{"formula": "clean (10-10) facet of wurtzite-phase ZnO", "case": "reaction Ta(NMe2)5 → Ta(NMe2)4* + NMe2* (dissociative adsorption), 1.34 nm² cell", "xc": "r2SCAN+rVV10", "remark": "this method missed its lab check on barriers; a lower path may exist; crowded by its periodic images", "activation barrier (from the adsorbed state) [eV]": 0.61, "transition-state energy (relative to the separated reactants) [eV]": -1.89, "reverse barrier [eV]": 1.10, "overall barrier (largest rise from any state to a later one) [eV]": 0.61}
{"formula": "the reaction CHCHCHCHCH* → CHCHCH* + C2H2* on Al-terminated NiAl(100)", "xc": "harmonic transition-state theory on optB88-vdW//rev-vdW-DF2", "remark": "the same calculation in rev-vdW-DF2 missed its lab check on barriers", "log10 of the forward rate constant in s⁻¹ (200 °C)": 6.7, "log10 of the forward rate constant in s⁻¹ (300 °C)": 7.9, "log10 of the forward rate constant in s⁻¹ (400 °C)": 8.8, "log10 of the backward rate constant in s⁻¹ (300 °C, per site at unit coverages)": -0.5}
{"formula": "gallium zinc oxide (amorphous, 2 Ga per 1 Zn)", "case": "nearest metal to an H on metal at an O vacancy holding one H (charge +1)", "xc": "HSE06 ΔSCF on r2SCAN geometries", "remark": "not checked against measurements; a learned potential made the glass; some sites include a lasting rearrangement of the glass", "scatter (1σ) of the core-level Ga 2p binding-energy shift (over 23 sites where that is Ga) [eV]": 0.37}
{"formula": "MgSiO3 (amorphous)", "case": "one Ar atom, at one cell's bottleneck, in a ring of 3 Mg, 3 Si and 6 O atoms, centred 1.05 Å from the nearest atom of the undisturbed glass, closest contact Ar to Mg 2.29 Å", "xc": "rev-vdW-DF2 on r2SCAN+rVV10 geometries", "remark": "not checked against measurements; a learned potential made the glass; bonds of the glass change; a lower path may be missing", "barrier to permeation (highest point of the easiest path through the glass, relative to the free gas) [eV]": 4.23, "barrier to diffusion (highest point of the easiest path through the glass, relative to the lowest site) [eV]": 3.92}
{"formula": "hafnium zirconate", "sg": "Pc, No. 7", "case": "substitutional rhodium impurity at the hafnium site (Rh_Hf), polar orthorhombic phase, Hf and Zr in alternate (001) planes, charge 0, spin 1/2, about C1 symmetry, nucleus: Hf with 7 O at 2.02 to 2.35 Å, 3.44 Å from the atom with the most spin", "xc": "DD-PBE0 on HSE06 geometries", "net spin on the atom (in its Voronoi cell) [electrons]": 0.000}
{"formula": "hydroxylated α-cristobalite SiO2(101) (single silanols, 4.9 OH/nm²)", "case": "Si atom (in C6H18SbSi2Zn; bonded to 3 C and Sb; one of 2 alike) of the adsorbed product of the step O-ZnCl* + Sb(SiMe3)3 → O-Zn(Sb(SiMe3)2)* + SiMe3Cl (earlier: ZnCl2 binds at O-H and loses Cl as HCl), coverage 0.61 per nm²", "xc": "r2SCAN ΔSCF on r2SCAN+rVV10 geometries", "remark": "not checked against measurements; the product may have lower forms; less sure, as electrons probably drifted into a level that the hole pulls down", "core-level Si 2p3/2 binding-energy shift (relative to Si bonded to 3 C and Sb in gaseous Sb(SiMe3)3) [eV]": 0.09, "final-state (screening) part of the Si 2p3/2 shift (relative to Si bonded to 3 C and Sb in gaseous Sb(SiMe3)3) [eV]": -0.49}
{"formula": "pristine monoclinic HfO2(-111)", "case": "C atom (in C5H7O2; bonded to O and 2 C; one of 2 alike) of reacted acetylacetone (enol) (split into C5H7O2 (on Hf) and H (on O)), coverage 0.76 per nm²", "xc": "r2SCAN ΔSCF on r2SCAN+rVV10 geometries", "remark": "not checked against measurements; other products may be lower; less sure, as electrons probably drifted into a level that the hole pulls down", "core-level C 1s binding-energy shift (relative to C bonded to O and 2 C in gaseous Hacac, C-O 1.25 Å, C-C 1.43 to 1.50 Å) [eV]": -0.54, "final-state (screening) part of the C 1s shift (relative to C bonded to O and 2 C in gaseous Hacac, C-O 1.25 Å, C-C 1.43 to 1.50 Å) [eV]": -1.38}
{"formula": "amorphous multicomponent oxide with In, Ga and Zn cations in a mole ratio of 1:4:1", "case": "O atom (bonded to 2 In and 2 Ga; 3.51 Å from the defect) at interstitial H (charge -1; as a hydroxyl; nearest metals Ga at 2.3 Å, Ga at 2.5 Å, Ga at 2.5 Å, Ga at 2.6 Å and Ga at 2.7 Å)", "xc": "HSE06 on r2SCAN geometries", "remark": "such values missed their lab check; a learned potential made the glass; it may ionize in a larger cell; metals trap two of the electrons, and in HSE06 such forms are almost never as stable as charge +1", "quadrupole coupling C_Q of ¹⁷O [MHz]": -1.58}
{"formula": "zinc-blende ZnS(110) with 1 ML of H2S (one per surface Zn), one-third dissociated into SH and H", "case": "band of the S-H stretch of hydrogen-bonded SH2 bonded to Zn (the higher in wavenumber of 2 such; one mode per cell) at the reacting site after the step S-H* + MoO2Cl2 → S-MoO2Cl* + HCl, 1.2 nm² cell", "xc": "DFT (PBEsol)", "remark": "not checked against measurements; the product may have lower forms; rough, from few k-points", "infrared intensity (per cell, summed over both in-plane directions) [km/mol]": 1400}
{"formula": "anatase (titania)", "case": "yttrium–yttrium defect pair (Y_Ti–Y_Ti), charge -1, spin 1/2, about C1 symmetry, nucleus: Y with 6 O at 2.09 to 2.37 Å, part of the defect, 2.37 Å from the atom with the most spin", "xc": "HSE06 hybrid DFT", "net spin on the atom (in its Voronoi cell) [electrons]": -0.002, "net s spin on the atom (in its PAW sphere) [electrons]": -0.001, "net p spin on the atom (in its PAW sphere) [electrons]": -0.002, "net d spin on the atom (in its PAW sphere) [electrons]": -0.003}
{"formula": "entrance-channel complex of the gas-phase Al(CH3)3 + CH3CH2OH → Al(CH3CH2O)(CH3)2 + CH4 protolysis", "case": "singlet", "xc": "ωB97M-V//ωB97X-D3(BJ)", "remark": "not checked against measurements", "enthalpy at 298 K relative to the separated reactants [kJ/mol]": -83.2}
{"formula": "orthorhombic silicon carbodiimide nitride", "sg": "Aea2, No. 41", "case": "substitutional manganese impurity at the silicon site (Mn_Si), with the pure elements as reservoirs", "xc": "HSE06 hybrid DFT", "remark": "a hybrid suits this metal reservoir poorly; not checked against measurements", "formation energy with Fermi level in mid gap [eV]": 2.78, "most stable charge with Fermi level in mid gap [e]": -1, "formation energy with Fermi level at valence band top (charge +1) [eV]": 3.27, "formation energy with Fermi level at valence band top (charge 0) [eV]": 3.96, "formation energy with Fermi level at valence band top (charge -1) [eV]": 5.67, "formation energy with Fermi level at valence band top (charge -2) [eV]": 8.70}
{"formula": "ZrO2 (polar orthorhombic, No. 29) doped with Y on 6.25% of cation sites and Cl on 3.12% of anion sites", "case": "stress-free, one quasi-random Zr30Y2O62Cl2 cell, uniform polarization reversal through the tetragonal structure", "xc": "DFT (PBEsol)", "remark": "the same calculation in r2SCAN+rVV10 missed its lab check; real films switch at far lower fields", "intrinsic coercive field from the path's steepest slope (forward) [MV/cm]": 12.2, "intrinsic coercive field from the path's steepest slope (backward) [MV/cm]": 9.4}
{"formula": "single C adatom on 1L-MoSe2", "xc": "rev-vdW-DF2", "remark": "not checked against measurements; the adatom is metastable, as it's lower once it enters or rearranges the surface", "adsorption energy from the free atom (negative if bound) [eV]": -4.229}
{"formula": "bcc Mo symmetric tilt Σ9 (114)/[1-10] GB with Na solute", "case": "one solute atom per 0.84 nm²", "xc": "DFT (PBEsol)", "remark": "the same calculation in r2SCAN missed its lab check", "segregation energy from a substitutional site in bulk Mo (negative if bound) (most stable site) [eV]": -1.59}
{"formula": "CH3OH(a) → CH2OH(a) + H(a) on the Rh(111) surface with a preadsorbed fluorine density of 11.9 atoms/nm²", "case": "1.01 nm² cell", "xc": "harmonic transition-state theory on optB88-vdW//rev-vdW-DF2", "remark": "the same calculation in rev-vdW-DF2 missed its lab check on clean surfaces' barriers; the barrier may be too high, as the path starts above the reactants' lowest state; only an estimate, as no saddle converged", "log10 of the forward rate constant in s⁻¹ (200 °C)": -4.0, "log10 of the forward rate constant in s⁻¹ (300 °C)": -1.2, "log10 of the forward rate constant in s⁻¹ (400 °C)": 0.8}